Relaxed structures from a DFT study of an adlayer of NH on Al-terminated D023-ZrAl3(110)

They can include metastable forms and reference structures, such as a clean host or a free molecule. Learned potentials proposed many of the starting structures, and made any amorphous part.

A slab (Al66H15N15Zr18), relaxed in rev-vdW-DF2 with the first 48 atoms held:
114
Lattice="12.1265 0 0 -0.2084 12.1247 0 0 0 25" pbc="T T F"
Al 6.063 0 6
Al 0.993 1.01 6
Al 8.05 2.021 6
Al 2.979 3.031 6
Al 10.036 4.042 6
Al 4.966 5.052 6
Al -0.104 6.062 6
Al 6.952 7.073 6
Al 1.882 8.083 6
Al 8.938 9.094 6
Al 3.869 10.104 6
Al 10.925 11.114 6
Al 3.529 0.505 7.417
Zr 10.662 1.439 7.417
Zr 5.437 2.602 7.417
Al 0.444 3.537 7.417
Al 7.502 4.546 7.417
Zr 2.508 5.481 7.417
Zr 9.41 6.644 7.417
Al 4.416 7.579 7.417
Al 11.474 8.588 7.417
Zr 6.481 9.523 7.417
Zr 1.256 10.685 7.417
Al 8.389 11.62 7.417
Al 6.063 0 8.834
Al 0.993 1.01 8.834
Al 8.05 2.021 8.834
Al 2.979 3.031 8.834
Al 10.036 4.042 8.834
Al 4.966 5.052 8.834
Al -0.104 6.062 8.834
Al 6.952 7.073 8.834
Al 1.882 8.083 8.834
Al 8.938 9.094 8.834
Al 3.869 10.104 8.834
Al 10.925 11.114 8.834
Zr 3.451 0.581 10.25
Al 10.584 1.516 10.25
Al 5.515 2.525 10.25
Zr 0.522 3.46 10.25
Zr 7.423 4.623 10.25
Al 2.43 5.558 10.25
Al 9.488 6.567 10.25
Zr 4.495 7.502 10.25
Zr 11.396 8.665 10.25
Al 6.403 9.599 10.25
Al 1.334 10.608 10.25
Zr 8.467 11.543 10.25
Al 6.077 0.032 11.654
Al 0.944 0.98 11.744
Al 8.034 2.047 11.709
Al 10.049 4.073 11.654
Al 4.917 5.022 11.744
Al 12.007 6.088 11.709
Al 1.895 8.115 11.653
Al 8.89 9.063 11.744
Al 3.854 10.13 11.709
Al 2.935 3.015 11.762
Al 6.908 7.057 11.762
Al 10.881 11.099 11.762
Al 3.258 0.549 13.019
Zr 10.623 1.532 13.022
Al 7.23 4.59 13.02
Zr 2.47 5.573 13.022
Al 11.203 8.632 13.019
Zr 6.442 9.615 13.022
Al 0.431 3.613 13.064
Al 4.404 7.655 13.064
Al 8.377 11.696 13.064
Zr 5.319 2.485 13.303
Zr 9.292 6.526 13.303
Zr 1.138 10.568 13.303
N 4.434 0.309 14.474
Al 8.331 2.353 14.502
N 8.406 4.351 14.474
Al 0.177 6.394 14.502
N 0.252 8.392 14.474
Al 4.15 10.436 14.502
Al 0.828 1.104 14.646
Al 10.344 4.028 14.587
Al 4.801 5.146 14.646
Al 2.191 8.069 14.587
Al 8.774 9.187 14.646
Al 6.163 12.111 14.587
Al 2.649 3.279 14.745
Al 6.622 7.321 14.745
Al 10.595 11.362 14.745
N 6.774 1.697 15.139
N 10.746 5.738 15.139
N 2.593 9.78 15.139
N 4.428 3.413 15.233
N 8.401 7.454 15.233
N 0.247 11.495 15.234
H 4.023 0.686 15.345
N 10.025 2.329 15.263
H 7.996 4.728 15.345
N 1.872 6.371 15.263
H 11.968 8.769 15.345
N 5.845 10.412 15.263
N 1.711 2.163 15.825
N 5.684 6.205 15.825
N 9.657 10.247 15.825
H 6.403 2.01 16.042
H 10.376 6.051 16.041
H 2.222 10.093 16.041
H 10.388 1.858 16.089
H 4.758 3.088 16.149
H 2.234 5.9 16.089
H 8.731 7.13 16.149
H 6.207 9.942 16.089
H 0.578 11.171 16.149
H 2.099 1.807 16.702
H 6.072 5.849 16.702
H 10.045 9.891 16.702

A slab (Al66H15N15Zr18), relaxed in rev-vdW-DF2 with the first 48 atoms held:
114
Lattice="12.1265 0 0 -0.2084 12.1247 0 0 0 25" pbc="T T F"
Al 6.063 0 6
Al 0.993 1.01 6
Al 8.05 2.021 6
Al 2.979 3.031 6
Al 10.036 4.042 6
Al 4.966 5.052 6
Al -0.104 6.062 6
Al 6.952 7.073 6
Al 1.882 8.083 6
Al 8.938 9.094 6
Al 3.869 10.104 6
Al 10.925 11.114 6
Al 3.529 0.505 7.417
Zr 10.662 1.439 7.417
Zr 5.437 2.602 7.417
Al 0.444 3.537 7.417
Al 7.502 4.546 7.417
Zr 2.508 5.481 7.417
Zr 9.41 6.644 7.417
Al 4.416 7.579 7.417
Al 11.474 8.588 7.417
Zr 6.481 9.523 7.417
Zr 1.256 10.685 7.417
Al 8.389 11.62 7.417
Al 6.063 0 8.834
Al 0.993 1.01 8.834
Al 8.05 2.021 8.834
Al 2.979 3.031 8.834
Al 10.036 4.042 8.834
Al 4.966 5.052 8.834
Al -0.104 6.062 8.834
Al 6.952 7.073 8.834
Al 1.882 8.083 8.834
Al 8.938 9.094 8.834
Al 3.869 10.104 8.834
Al 10.925 11.114 8.834
Zr 3.451 0.581 10.25
Al 10.584 1.516 10.25
Al 5.515 2.525 10.25
Zr 0.522 3.46 10.25
Zr 7.423 4.623 10.25
Al 2.43 5.558 10.25
Al 9.488 6.567 10.25
Zr 4.495 7.502 10.25
Zr 11.396 8.665 10.25
Al 6.403 9.599 10.25
Al 1.334 10.608 10.25
Zr 8.467 11.543 10.25
Al 8.055 2.015 11.605
Al 5.855 12.122 11.64
Al 10.027 4.102 11.653
Al 11.996 6.111 11.725
Al 6.906 7.055 11.734
Al 1.901 8.107 11.656
Al 8.904 9.13 11.714
Al 3.867 10.107 11.697
Al 0.959 1 11.77
Al 2.97 3.021 11.77
Al 4.994 5.029 11.806
Al 10.873 11.141 11.794
Al 11.227 8.737 12.999
Zr 6.45 9.566 13.006
Al 3.345 0.566 13.076
Zr 10.614 1.565 13.052
Al 0.455 3.609 13.078
Al 7.607 4.525 13.125
Zr 2.469 5.571 13.071
Al 4.418 7.597 13.075
Al 8.252 11.82 13.104
Zr 5.416 2.506 13.202
Zr 9.306 6.704 13.191
Zr 1.2 10.606 13.308
Al 10.243 4.165 14.339
N 7.158 3.218 14.419
Al 4.135 10.463 14.393
N 4.66 0.359 14.526
Al 0.072 6.473 14.482
N 0.252 8.471 14.455
Al 6.716 7 14.583
Al 2.174 8.073 14.6
Al 8.842 9.374 14.606
Al 0.837 1.11 14.685
Al 2.735 3.227 14.738
Al 4.625 5.11 14.823
Al 10.652 11.492 14.82
Al 8.288 1.859 14.999
Al 6.261 11.901 14.999
N 10.6 5.822 15.062
N 8.341 7.675 15.13
N 2.641 9.771 15.135
N 4.529 3.292 15.206
N 5.801 10.129 15.172
N 0.334 11.473 15.238
N 9.929 2.61 15.253
H 6.837 3.699 15.275
N 1.733 6.415 15.292
H -0.144 8.865 15.324
H 4.196 0.737 15.372
N 1.748 2.168 15.837
N 5.745 6.106 15.83
N 9.685 10.37 15.862
H 10.551 2.369 16.025
H 4.966 2.836 16.016
H 10.221 6.043 15.988
H 5.897 9.497 15.966
H 2.062 5.865 16.08
H 8.647 7.389 16.069
H 2.328 10.087 16.058
H 0.69 11.123 16.134
N 7.345 0.836 16.178
H 2.155 1.807 16.705
H 6.153 5.784 16.711
H 10.025 9.983 16.745
H 7.904 0.284 16.839

A slab (Al66H15N15Zr18), relaxed in rev-vdW-DF2 with the first 48 atoms held:
114
Lattice="12.1265 0 0 -0.2084 12.1247 0 0 0 25" pbc="T T F"
Al 6.063 0 6
Al 0.993 1.01 6
Al 8.05 2.021 6
Al 2.979 3.031 6
Al 10.036 4.042 6
Al 4.966 5.052 6
Al -0.104 6.062 6
Al 6.952 7.073 6
Al 1.882 8.083 6
Al 8.938 9.094 6
Al 3.869 10.104 6
Al 10.925 11.114 6
Al 3.529 0.505 7.417
Zr 10.662 1.439 7.417
Zr 5.437 2.602 7.417
Al 0.444 3.537 7.417
Al 7.502 4.546 7.417
Zr 2.508 5.481 7.417
Zr 9.41 6.644 7.417
Al 4.416 7.579 7.417
Al 11.474 8.588 7.417
Zr 6.481 9.523 7.417
Zr 1.256 10.685 7.417
Al 8.389 11.62 7.417
Al 6.063 0 8.834
Al 0.993 1.01 8.834
Al 8.05 2.021 8.834
Al 2.979 3.031 8.834
Al 10.036 4.042 8.834
Al 4.966 5.052 8.834
Al -0.104 6.062 8.834
Al 6.952 7.073 8.834
Al 1.882 8.083 8.834
Al 8.938 9.094 8.834
Al 3.869 10.104 8.834
Al 10.925 11.114 8.834
Zr 3.451 0.581 10.25
Al 10.584 1.516 10.25
Al 5.515 2.525 10.25
Zr 0.522 3.46 10.25
Zr 7.423 4.623 10.25
Al 2.43 5.558 10.25
Al 9.488 6.567 10.25
Zr 4.495 7.502 10.25
Zr 11.396 8.665 10.25
Al 6.403 9.599 10.25
Al 1.334 10.608 10.25
Zr 8.467 11.543 10.25
Al 8.054 2.014 11.605
Al 5.854 12.123 11.64
Al 10.028 4.1 11.652
Al 11.996 6.11 11.723
Al 6.906 7.054 11.735
Al 1.9 8.107 11.656
Al 8.903 9.13 11.717
Al 3.865 10.107 11.696
Al 0.958 0.999 11.77
Al 2.969 3.019 11.77
Al 4.992 5.029 11.804
Al 10.872 11.14 11.793
Al 11.226 8.736 12.998
Zr 6.446 9.567 13.002
Al 3.342 0.566 13.076
Zr 10.612 1.563 13.052
Al 0.456 3.606 13.078
Al 7.611 4.521 13.12
Zr 2.467 5.571 13.069
Al 4.415 7.599 13.074
Al 8.25 11.818 13.104
Zr 5.415 2.506 13.203
Zr 9.306 6.703 13.196
Zr 1.197 10.607 13.308
Al 10.247 4.161 14.338
N 7.155 3.222 14.419
Al 4.135 10.462 14.392
N 4.661 0.362 14.524
Al 0.074 6.47 14.481
N 0.25 8.468 14.455
Al 6.714 7.014 14.587
Al 2.173 8.074 14.598
Al 8.828 9.372 14.614
Al 0.833 1.107 14.687
Al 2.731 3.225 14.739
Al 4.627 5.113 14.817
Al 10.647 11.488 14.82
Al 8.284 1.86 14.997
Al 6.258 11.9 14.997
N 10.602 5.817 15.061
N 8.348 7.665 15.137
N 2.64 9.772 15.135
N 4.525 3.297 15.207
N 5.8 10.128 15.174
N 0.329 11.469 15.239
N 9.926 2.607 15.251
H 6.838 3.709 15.273
N 1.736 6.414 15.291
H -0.147 8.862 15.324
H 4.196 0.74 15.37
N 1.747 2.164 15.839
N 5.747 6.106 15.826
N 9.675 10.371 15.865
H 10.546 2.365 16.025
H 4.96 2.841 16.018
H 10.227 6.036 15.989
H 5.892 9.5 15.972
H 2.064 5.868 16.081
H 8.66 7.372 16.072
H 2.328 10.085 16.059
H 0.687 11.118 16.132
N 7.345 0.835 16.175
H 2.153 1.804 16.707
H 6.158 5.78 16.704
H 10.021 9.981 16.745
H 7.911 0.277 16.826

A slab (Al66H15N15Zr18), relaxed in rev-vdW-DF2 with the first 48 atoms held:
114
Lattice="12.1265 0 0 -0.2084 12.1247 0 0 0 25" pbc="T T F"
Al 6.063 0 6
Al 0.993 1.01 6
Al 8.05 2.021 6
Al 2.979 3.031 6
Al 10.036 4.042 6
Al 4.966 5.052 6
Al -0.104 6.062 6
Al 6.952 7.073 6
Al 1.882 8.083 6
Al 8.938 9.094 6
Al 3.869 10.104 6
Al 10.925 11.114 6
Al 3.529 0.505 7.417
Zr 10.662 1.439 7.417
Zr 5.437 2.602 7.417
Al 0.444 3.537 7.417
Al 7.502 4.546 7.417
Zr 2.508 5.481 7.417
Zr 9.41 6.644 7.417
Al 4.416 7.579 7.417
Al 11.474 8.588 7.417
Zr 6.481 9.523 7.417
Zr 1.256 10.685 7.417
Al 8.389 11.62 7.417
Al 6.063 0 8.834
Al 0.993 1.01 8.834
Al 8.05 2.021 8.834
Al 2.979 3.031 8.834
Al 10.036 4.042 8.834
Al 4.966 5.052 8.834
Al -0.104 6.062 8.834
Al 6.952 7.073 8.834
Al 1.882 8.083 8.834
Al 8.938 9.094 8.834
Al 3.869 10.104 8.834
Al 10.925 11.114 8.834
Zr 3.451 0.581 10.25
Al 10.584 1.516 10.25
Al 5.515 2.525 10.25
Zr 0.522 3.46 10.25
Zr 7.423 4.623 10.25
Al 2.43 5.558 10.25
Al 9.488 6.567 10.25
Zr 4.495 7.502 10.25
Zr 11.396 8.665 10.25
Al 6.403 9.599 10.25
Al 1.334 10.608 10.25
Zr 8.467 11.543 10.25
Al 1.841 8.1 11.62
Al 0.946 0.969 11.665
Al 8.086 1.998 11.659
Al 10.025 4.065 11.724
Al 11.98 6.097 11.664
Al 6.934 7.046 11.668
Al 8.983 9.131 11.689
Al 3.916 10.094 11.724
Al 5.948 12.058 11.661
Al 2.989 3.036 11.824
Al 10.876 11.064 11.791
Al 4.958 5.036 11.859
Al 3.379 0.51 12.963
Zr 1.265 10.639 12.986
Al 0.552 3.391 13.07
Al 7.443 4.547 13.095
Al 4.436 7.672 13.08
Al 11.594 8.505 13.114
Al 8.393 11.656 13.084
Zr 5.507 2.404 13.191
Zr 2.408 5.547 13.211
Zr 9.328 6.715 13.187
Zr 6.58 9.465 13.202
Zr 10.732 1.401 13.262
N 4.537 0.311 14.429
Al 8.184 2.255 14.361
Al 10.454 4.283 14.381
Al 6.678 6.791 14.448
N 3.139 7.327 14.398
N 0.325 4.763 14.484
Al 9.239 9.313 14.454
Al 4.022 10.47 14.454
Al 1.157 0.998 14.624
Al 6.184 12.011 14.694
Al 3.128 2.936 14.783
N 7.939 8.075 14.845
Al 1.719 8.417 14.921
Al 11.329 10.89 14.88
N 9.82 2.716 15.05
Al 5.037 4.627 14.951
Al 11.763 6.518 15.015
N 11.589 0.567 15.243
N 3.17 4.721 15.214
N 10.055 5.883 15.221
N 2.381 10.118 15.176
N 5.725 10.274 15.203
H 4.055 0.654 15.284
H 0.716 4.327 15.341
H 3.616 6.999 15.252
N 6.879 1.51 15.359
N 2.3 1.718 15.849
N 5.967 5.893 15.86
H 7.994 8.039 15.879
N 10.163 9.939 15.89
H 9.992 2.421 16.016
H 2.712 5.209 15.992
H 9.357 5.995 15.956
H 6.024 9.677 15.973
H 2.083 10.68 15.976
H 11.228 0.966 16.114
N 0.721 7.458 16.119
H 6.453 1.937 16.183
H 5.567 6.347 16.686
H 9.671 10.415 16.652
H 2.021 1.938 16.808
H 0.183 8.014 16.794

A slab (Al66H18N18Zr18), relaxed in rev-vdW-DF2 with the first 48 atoms held:
120
Lattice="12.1265 0 0 -0.2084 12.1247 0 0 0 25" pbc="T T F"
Al 6.063 0 6
Al 0.993 1.01 6
Al 8.05 2.021 6
Al 2.979 3.031 6
Al 10.036 4.042 6
Al 4.966 5.052 6
Al -0.104 6.062 6
Al 6.952 7.073 6
Al 1.882 8.083 6
Al 8.938 9.094 6
Al 3.869 10.104 6
Al 10.925 11.114 6
Al 3.529 0.505 7.417
Zr 10.662 1.439 7.417
Zr 5.437 2.602 7.417
Al 0.444 3.537 7.417
Al 7.502 4.546 7.417
Zr 2.508 5.481 7.417
Zr 9.41 6.644 7.417
Al 4.416 7.579 7.417
Al 11.474 8.588 7.417
Zr 6.481 9.523 7.417
Zr 1.256 10.685 7.417
Al 8.389 11.62 7.417
Al 6.063 0 8.834
Al 0.993 1.01 8.834
Al 8.05 2.021 8.834
Al 2.979 3.031 8.834
Al 10.036 4.042 8.834
Al 4.966 5.052 8.834
Al -0.104 6.062 8.834
Al 6.952 7.073 8.834
Al 1.882 8.083 8.834
Al 8.938 9.094 8.834
Al 3.869 10.104 8.834
Al 10.925 11.114 8.834
Zr 3.451 0.581 10.25
Al 10.584 1.516 10.25
Al 5.515 2.525 10.25
Zr 0.522 3.46 10.25
Zr 7.423 4.623 10.25
Al 2.43 5.558 10.25
Al 9.488 6.567 10.25
Zr 4.495 7.502 10.25
Zr 11.396 8.665 10.25
Al 6.403 9.599 10.25
Al 1.334 10.608 10.25
Zr 8.467 11.543 10.25
Al 8.061 1.991 11.617
Al 1.883 8.115 11.59
Al 5.891 12.115 11.609
Al 0.967 0.987 11.667
Al 9.986 4.059 11.73
Al 11.995 6.099 11.662
Al 6.982 7.094 11.675
Al 8.94 9.151 11.698
Al 3.878 10.148 11.704
Al 10.885 11.075 11.741
Al 3.004 2.995 11.801
Al 4.993 5.033 11.815
Zr 10.615 1.399 13
Al 0.298 3.444 13.001
Al 4.448 7.706 12.998
Al 11.732 8.41 13.015
Zr 6.488 9.544 12.978
Al 3.428 0.576 13.096
Al 7.444 4.673 13.093
Al 8.277 11.711 13.103
Zr 5.525 2.524 13.191
Zr 1.249 10.726 13.177
Zr 2.509 5.428 13.283
Zr 9.352 6.825 13.309
N 3.247 7.243 14.347
Al 9.772 3.87 14.438
N 0.706 4.628 14.372
N 10.593 8.994 14.411
Al 4.106 10.353 14.416
N 4.692 0.183 14.519
Al 1.066 1.135 14.534
N 7.819 3.422 14.527
Al 6.663 6.955 14.564
Al 10.61 10.982 14.721
Al 11.872 6.131 14.837
Al 1.775 8.263 14.827
Al 8.724 9.345 14.9
Al 8.4 1.638 14.979
Al 6.275 11.772 14.989
N 10.158 5.532 15.143
N 2.447 9.96 15.101
N 0.159 11.613 15.06
N 10.153 2.195 15.201
Al 3.2 2.88 15.224
H 0.936 4.084 15.219
H 3.781 7.029 15.207
N 8.228 7.632 15.232
N 5.773 10.004 15.22
N 3.168 4.727 15.29
Al 5.002 4.769 15.295
H 11.024 8.64 15.289
H 4.246 0.533 15.387
N 5.058 2.925 15.357
H 7.441 3.847 15.392
H 5.712 2.288 15.844
H 10.821 1.991 15.944
H 2.601 5.279 15.94
N 0.637 7.319 15.9
H 2.165 10.514 15.914
N 1.899 1.905 15.956
H 9.664 5.811 15.994
N 5.844 6.16 15.988
H 5.936 9.347 15.984
N 9.351 10.64 16.023
H 0.494 11.39 16.009
N 7.239 0.844 16.125
H 8.469 7.236 16.151
H 8.787 11.359 16.474
H 0.339 7.593 16.837
H 1.593 1.926 16.929
H 6.078 6.347 16.962
H 7.356 0.733 17.132

A slab (Al66H18N18Zr18), relaxed in rev-vdW-DF2 with the first 48 atoms held:
120
Lattice="12.1265 0 0 -0.2084 12.1247 0 0 0 25" pbc="T T F"
Al 6.063 0 6
Al 0.993 1.01 6
Al 8.05 2.021 6
Al 2.979 3.031 6
Al 10.036 4.042 6
Al 4.966 5.052 6
Al -0.104 6.062 6
Al 6.952 7.073 6
Al 1.882 8.083 6
Al 8.938 9.094 6
Al 3.869 10.104 6
Al 10.925 11.114 6
Al 3.529 0.505 7.417
Zr 10.662 1.439 7.417
Zr 5.437 2.602 7.417
Al 0.444 3.537 7.417
Al 7.502 4.546 7.417
Zr 2.508 5.481 7.417
Zr 9.41 6.644 7.417
Al 4.416 7.579 7.417
Al 11.474 8.588 7.417
Zr 6.481 9.523 7.417
Zr 1.256 10.685 7.417
Al 8.389 11.62 7.417
Al 6.063 0 8.834
Al 0.993 1.01 8.834
Al 8.05 2.021 8.834
Al 2.979 3.031 8.834
Al 10.036 4.042 8.834
Al 4.966 5.052 8.834
Al -0.104 6.062 8.834
Al 6.952 7.073 8.834
Al 1.882 8.083 8.834
Al 8.938 9.094 8.834
Al 3.869 10.104 8.834
Al 10.925 11.114 8.834
Zr 3.451 0.581 10.25
Al 10.584 1.516 10.25
Al 5.515 2.525 10.25
Zr 0.522 3.46 10.25
Zr 7.423 4.623 10.25
Al 2.43 5.558 10.25
Al 9.488 6.567 10.25
Zr 4.495 7.502 10.25
Zr 11.396 8.665 10.25
Al 6.403 9.599 10.25
Al 1.334 10.608 10.25
Zr 8.467 11.543 10.25
Al 1.006 0.972 11.63
Al 8.094 1.954 11.639
Al 11.981 5.994 11.551
Al 3.83 10.161 11.62
Al 10.867 11.075 11.625
Al 6.106 0.013 11.677
Al 10.005 4.015 11.725
Al 6.973 7.121 11.673
Al 1.875 8.105 11.652
Al 3.017 3.007 11.822
Al 4.984 5.061 11.809
Al 8.956 9.14 11.76
Al 0.351 3.44 13
Al 11.698 8.203 12.963
Zr 6.457 9.563 12.999
Al 3.501 0.546 13.131
Al 7.439 4.705 13.062
Al 4.469 7.726 13.066
Al 8.34 11.628 13.098
Zr 10.759 1.267 13.175
Zr 5.599 2.605 13.156
Zr 1.064 10.705 13.234
Zr 2.522 5.47 13.291
Zr 9.339 6.711 13.258
Al 3.857 10.279 14.225
N 0.717 4.673 14.349
N 11.579 9.431 14.331
Al 1.264 1.265 14.433
N 7.764 3.36 14.424
Al 9.716 3.856 14.389
N 3.281 7.252 14.433
Al 6.801 6.995 14.579
Al 10.493 10.905 14.67
N 4.335 12.067 14.724
N 12.084 0.026 14.82
Al 8.39 1.595 14.926
Al 11.822 6.12 14.876
Al 1.757 8.176 14.916
Al 6.16 11.76 15.019
N 8.452 7.736 15.122
N 2.287 9.923 15.134
N 10.097 2.24 15.205
H 0.974 4.155 15.204
Al 5.051 4.814 15.245
N 10.116 5.479 15.156
Al 3.293 2.88 15.275
N 5.135 2.949 15.315
H 7.4 3.759 15.309
N 3.209 4.725 15.31
H 3.843 7.032 15.273
H 11.706 8.981 15.251
Al 8.221 9.565 15.333
N 6.395 9.937 15.401
H 4.011 0.269 15.549
H 5.785 2.331 15.838
H 12.111 0.106 15.854
H 10.762 2.035 15.947
H 2.016 10.505 15.932
N 2.052 1.81 15.992
H 2.635 5.279 15.954
H 9.619 5.694 16.025
N 5.979 6.154 15.97
N 0.663 7.19 16.001
H 8.8 7.29 15.98
H 5.796 9.377 16.017
N 7.185 0.878 16.082
N 9.464 10.591 16.147
H 7.629 0.444 16.9
H 1.617 1.984 16.9
H 0.293 7.557 16.88
H 6.113 6.343 16.963
H 9.893 10.274 17.022

A slab (Al66H18N18Zr18), relaxed in rev-vdW-DF2 with the first 48 atoms held:
120
Lattice="12.1265 0 0 -0.2084 12.1247 0 0 0 25" pbc="T T F"
Al 6.063 0 6
Al 0.993 1.01 6
Al 8.05 2.021 6
Al 2.979 3.031 6
Al 10.036 4.042 6
Al 4.966 5.052 6
Al -0.104 6.062 6
Al 6.952 7.073 6
Al 1.882 8.083 6
Al 8.938 9.094 6
Al 3.869 10.104 6
Al 10.925 11.114 6
Al 3.529 0.505 7.417
Zr 10.662 1.439 7.417
Zr 5.437 2.602 7.417
Al 0.444 3.537 7.417
Al 7.502 4.546 7.417
Zr 2.508 5.481 7.417
Zr 9.41 6.644 7.417
Al 4.416 7.579 7.417
Al 11.474 8.588 7.417
Zr 6.481 9.523 7.417
Zr 1.256 10.685 7.417
Al 8.389 11.62 7.417
Al 6.063 0 8.834
Al 0.993 1.01 8.834
Al 8.05 2.021 8.834
Al 2.979 3.031 8.834
Al 10.036 4.042 8.834
Al 4.966 5.052 8.834
Al -0.104 6.062 8.834
Al 6.952 7.073 8.834
Al 1.882 8.083 8.834
Al 8.938 9.094 8.834
Al 3.869 10.104 8.834
Al 10.925 11.114 8.834
Zr 3.451 0.581 10.25
Al 10.584 1.516 10.25
Al 5.515 2.525 10.25
Zr 0.522 3.46 10.25
Zr 7.423 4.623 10.25
Al 2.43 5.558 10.25
Al 9.488 6.567 10.25
Zr 4.495 7.502 10.25
Zr 11.396 8.665 10.25
Al 6.403 9.599 10.25
Al 1.334 10.608 10.25
Zr 8.467 11.543 10.25
Al 0.95 0.938 11.62
Al 8.077 1.992 11.61
Al 1.895 8.119 11.563
Al 5.895 12.121 11.613
Al 10.036 4.055 11.736
Al 11.996 6.101 11.672
Al 6.976 7.078 11.693
Al 8.938 9.151 11.693
Al 3.889 10.153 11.697
Al 3.018 3.022 11.798
Al 10.881 11.067 11.754
Al 4.995 5.05 11.904
Zr 10.63 1.414 12.986
Al 0.518 3.315 12.991
Al 4.425 7.704 13
Zr 6.492 9.545 12.975
Al 3.388 0.595 13.099
Al 7.624 4.611 13.073
Al 11.763 8.416 13.053
Al 8.3 11.725 13.098
Zr 5.525 2.52 13.232
Zr 2.416 5.481 13.239
Zr 1.27 10.718 13.169
Zr 9.367 6.852 13.351
N 7.385 3.305 14.393
Al 10.492 4.026 14.427
N 3.227 7.266 14.351
N 10.542 8.945 14.424
Al 4.133 10.418 14.392
N 4.746 0.258 14.47
N 0.361 4.535 14.457
Al 6.647 6.914 14.533
Al 1.053 1.078 14.567
Al 10.596 10.952 14.694
Al 8.384 1.812 14.905
Al 11.911 6.275 14.948
Al 1.796 8.309 14.881
Al 8.685 9.352 14.922
Al 6.329 11.815 14.969
N 2.497 10.003 15.109
N 0.149 11.55 15.058
N 10.136 2.365 15.168
Al 4.814 4.775 15.195
N 10.175 5.686 15.192
H 3.762 7.042 15.209
N 5.795 10.055 15.2
H 4.324 0.625 15.342
Al 3.016 2.903 15.306
H 7.12 3.765 15.28
H 0.733 4.032 15.284
N 2.966 4.746 15.271
N 8.148 7.654 15.262
H 10.963 8.637 15.325
N 4.855 2.931 15.379
H 5.537 2.363 15.901
H 2.454 5.348 15.925
N 5.763 6.093 15.895
H 2.212 10.573 15.91
N 1.722 1.926 16.032
H 10.678 2.019 15.966
H 9.549 5.843 15.98
N 0.734 7.368 16.032
H 5.925 9.399 15.97
N 9.342 10.65 16.014
H 0.465 11.304 16.008
N 7.319 0.894 16.079
H 8.388 7.28 16.19
H 8.79 11.406 16.419
H 6.045 6.19 16.87
H 1.492 1.79 17.016
H 0.545 7.545 17.019
H 7.522 0.723 17.065

A slab (Al66H18N18Zr18), relaxed in rev-vdW-DF2 with the first 48 atoms held:
120
Lattice="12.1265 0 0 -0.2084 12.1247 0 0 0 25" pbc="T T F"
Al 6.063 0 6
Al 0.993 1.01 6
Al 8.05 2.021 6
Al 2.979 3.031 6
Al 10.036 4.042 6
Al 4.966 5.052 6
Al -0.104 6.062 6
Al 6.952 7.073 6
Al 1.882 8.083 6
Al 8.938 9.094 6
Al 3.869 10.104 6
Al 10.925 11.114 6
Al 3.529 0.505 7.417
Zr 10.662 1.439 7.417
Zr 5.437 2.602 7.417
Al 0.444 3.537 7.417
Al 7.502 4.546 7.417
Zr 2.508 5.481 7.417
Zr 9.41 6.644 7.417
Al 4.416 7.579 7.417
Al 11.474 8.588 7.417
Zr 6.481 9.523 7.417
Zr 1.256 10.685 7.417
Al 8.389 11.62 7.417
Al 6.063 0 8.834
Al 0.993 1.01 8.834
Al 8.05 2.021 8.834
Al 2.979 3.031 8.834
Al 10.036 4.042 8.834
Al 4.966 5.052 8.834
Al -0.104 6.062 8.834
Al 6.952 7.073 8.834
Al 1.882 8.083 8.834
Al 8.938 9.094 8.834
Al 3.869 10.104 8.834
Al 10.925 11.114 8.834
Zr 3.451 0.581 10.25
Al 10.584 1.516 10.25
Al 5.515 2.525 10.25
Zr 0.522 3.46 10.25
Zr 7.423 4.623 10.25
Al 2.43 5.558 10.25
Al 9.488 6.567 10.25
Zr 4.495 7.502 10.25
Zr 11.396 8.665 10.25
Al 6.403 9.599 10.25
Al 1.334 10.608 10.25
Zr 8.467 11.543 10.25
Al 11.996 6.016 11.535
Al 8.052 2.055 11.565
Al 6.994 7.131 11.619
Al 1.862 8.087 11.632
Al 5.864 12.1 11.612
Al 0.99 0.987 11.69
Al 10.008 4.027 11.678
Al 8.99 9.071 11.663
Al 3.862 10.077 11.723
Al 10.865 11.136 11.669
Al 4.934 5.025 11.797
Al 2.969 3.014 11.905
Al 3.419 0.34 13.028
Al 0.393 3.502 13.013
Al 7.304 4.74 13.04
Al 4.632 7.551 13.04
Zr 10.673 1.496 13.13
Zr 9.372 6.563 13.119
Al 11.682 8.205 13.081
Zr 6.556 9.605 13.059
Zr 1.138 10.566 13.093
Al 8.154 11.938 13.088
Zr 5.502 2.506 13.245
Zr 2.472 5.577 13.219
Al 9.539 3.928 14.333
N 4.589 0.693 14.431
N 7.572 3.4 14.416
N 0.678 4.74 14.356
Al 9.338 8.998 14.353
Al 3.794 9.761 14.442
Al 10.536 11.217 14.396
Al 1.125 1.152 14.515
N 3.441 7.776 14.536
N 11.212 9.496 14.541
Al 6.869 7.028 14.602
N 8.663 10.704 14.598
Al 11.772 6.168 14.9
Al 5.914 11.929 14.927
Al 8.223 1.684 14.98
Al 1.654 8.216 14.984
Al 3.15 3.199 15.122
N 10.095 5.454 15.143
N 5.482 10.139 15.122
N 11.772 0.308 15.211
N 9.922 2.353 15.178
H 0.906 4.221 15.22
N 8.478 7.697 15.207
N 2.087 10.021 15.16
H 4.031 0.926 15.27
N 5 3.227 15.345
H 7.206 3.844 15.277
N 3.134 5.054 15.301
Al 4.965 5.065 15.317
H 3.971 7.423 15.355
H 11.578 9.17 15.453
H 8.244 11 15.495
N 2.025 2.015 15.838
H 10.631 2.3 15.903
H 5.527 2.579 15.939
H 2.496 5.582 15.905
H 9.52 5.766 15.924
H 5.838 9.585 15.908
H 1.772 10.691 15.863
N 5.978 6.333 16.042
N 7.196 0.702 16.102
H 11.517 0.652 16.143
N 0.574 7.243 16.066
H 8.757 7.367 16.136
H 1.863 1.889 16.838
H 6.27 6.405 17.017
H 7.2 0.657 17.121
H 0.538 7.264 17.086
